First-principles data

Within RPBE, diffusion of the pair of substitutional Cl and a vacancy on Al sites along the Σ3 (112)[1-10] symmetric tilt grain boundary in L12 Al3Sc (remark: not checked against measurements) is found to have a defect segregation energy with respect to bulk Al3Sc (negative = bound) of -1.39 eV.